{"compound": "Br2 I4 Rb2 Tc1 (001)", "space_group": "No. 12", "system": "12.6 Å thick film", "method": "r2SCAN", "workfunction [eV]": 5.35}
{"compound": "Al2 Co1 Fe4 (0001)", "space_group": "No. 166", "system": "5.8 Å thick film", "method": "LDA", "workfunction [eV]": 4.65}
{"compound": "Ni4 Zn1 (10-11)", "space_group": "No. 166", "system": "8.6 Å thick film", "method": "HSE06", "remark": "doubtful: the cells may be in different spin or electronic states, so their differences needn't come from the stated change", "workfunction [eV]": 4.17}
{"compound": "Au1 Pd4 Sn1 (100)", "space_group": "No. 12", "system": "12.5 Å thick film", "method": "PBEsol", "workfunction [eV]": 4.57}
{"compound": "Hf5 In2", "system": "thin (100)-oriented layer, slab thickness ca. 13 Å, Miller indices {211} in the underlying cubic lattice, Nb substitution at the outermost Hf positions", "method": "PBEsol", "workfunction [eV]": 3.94}
{"compound": "Ni2 Y3 Zn1 (101)", "space_group": "No. 123", "system": "6.5 Å thick film", "method": "r2SCAN", "workfunction [eV]": 3.47}
{"compound": "Hf5ZrRu6", "space_group": "Cmmm", "system": "(010) surface, 20.5 Å film", "method": "HSE06", "workfunction [eV]": 4.30}
{"compound": "Ag1 Ru5 Y6", "system": "thin (001)-oriented layer, approximately 7 Å thick, {110} in cubic notation", "method": "r2SCAN", "workfunction [eV]": 3.79}
{"compound": "LaPdZnGa2", "space_group": "I-4m2", "system": "(100) surface, 6.5 Å film", "method": "HSE12s", "workfunction [eV]": 3.61}
{"compound": "Ca1 Sb1 (10-10)", "space_group": "No. 194", "system": "8.2 Å thick film", "method": "revTPSS", "workfunction [eV]": 2.91}
{"compound": "Au4 La1 Mg2 Zn1 (10-10)", "space_group": "No. 166", "system": "3.9 Å thick film", "method": "PBEsol", "workfunction [eV]": 3.17}
{"compound": "Mo2 Nb3 W1", "system": "thin (010)-oriented layer, t_film ≈ 8 Å, surface ∥ parent {100}_tet", "method": "r2SCAN", "workfunction [eV]": 3.83}
{"compound": "RbCuTe3", "space_group": "C2/c", "system": "(001) surface, 15.4 Å film", "method": "HSE06", "workfunction [eV]": 4.99}
{"compound": "Ag1 Ti1 Zr1", "system": "thin (101)-oriented layer, approximately 10 Å thick", "method": "HSE06", "workfunction [eV]": 3.68}
{"compound": "As2 Rh2 Sr1 (100)", "space_group": "No. 139", "system": "6.0 Å thick film", "method": "MGGAC", "workfunction [eV]": 4.15}
{"compound": "NbPt2", "space_group": "I4/mmm", "system": "(110) surface, 11.9 Å film", "method": "r2SCAN", "workfunction [eV]": 4.84}
{"compound": "Pd4 Te1 (110)", "space_group": "No. 114", "system": "15.2 Å thick film", "method": "vdW-DF3-opt1", "workfunction [eV]": 4.81}
{"compound": "Ca1 In2 Pd4", "system": "thin (100)-oriented layer, around 8 Å in thickness, indices relative to the ordered structure's axes, outermost In exchanged for Pb", "method": "HISS", "workfunction [eV]": 4.20}
{"compound": "Co1 V8 (110)", "space_group": "No. 139", "system": "6.2 Å thick film", "method": "HSE06", "workfunction [eV]": 4.96}
{"compound": "P1 Se2 Y3 (11-20)", "space_group": "No. 164", "system": "8.0 Å thick film", "method": "HSE06", "workfunction [eV]": 2.91}
{"compound": "Ga4 La9 (101)", "space_group": "No. 87", "system": "4.7 Å thick film", "method": "r2SCAN", "workfunction [eV]": 2.70}
{"compound": "Cu4 Ru1 Y5 (101)", "space_group": "No. 123", "system": "10.0 Å thick film", "method": "r2SCAN", "workfunction [eV]": 3.43}
{"compound": "Cu1 Ir2 Sc3 (100)", "space_group": "No. 65", "system": "9.1 Å thick film", "method": "HSE06", "workfunction [eV]": 3.66}
{"compound": "La2 Rh2 Zn1 (001)", "space_group": "No. 15", "system": "3.8 Å thick film", "method": "r2SCAN+D3(BJ)", "workfunction [eV]": 2.78}
{"compound": "Nb1 Ni1 Si1 (100)", "space_group": "No. 129", "system": "3.5 Å thick film", "method": "PBEsol", "workfunction [eV]": 4.35}
{"compound": "AlB2-type TaB2 (11-20)", "space_group": "No. 191", "system": "7.7 Å thick film", "method": "BLYP", "workfunction [eV]": 4.44, "measured": "TaB2 (P6/mmm): work function 4.09 eV (298 K)"}
{"compound": "Cu1 Sn2 (100)", "space_group": "No. 62", "system": "10.7 Å thick film", "method": "SG4", "workfunction [eV]": 4.22}
{"compound": "Sr2Ca2In2N", "space_group": "I41/amd", "system": "(110) surface, 3.6 Å film", "method": "PBEsol", "workfunction [eV]": 2.37}
{"compound": "In1 Pt2 Sc1", "system": "thin (110)-oriented layer, approximately 9 Å thick, with Mg on the outermost In sites", "method": "MS0", "workfunction [eV]": 4.06}
{"compound": "CaNi4Sn2", "space_group": "I4/mcm", "system": "(101) surface, 5.4 Å film", "method": "LDA", "workfunction [eV]": 3.94}
{"compound": "Mn4 P2 Sc1 (100)", "space_group": "No. 136", "system": "13.5 Å thick film", "method": "LDA", "remark": "doubtful", "workfunction [eV]": 5.03}
{"compound": "Ga2 Mo1 Nb2 (100)", "space_group": "No. 127", "system": "6.7 Å thick film", "method": "r2SCAN+SOC", "workfunction [eV]": 4.31}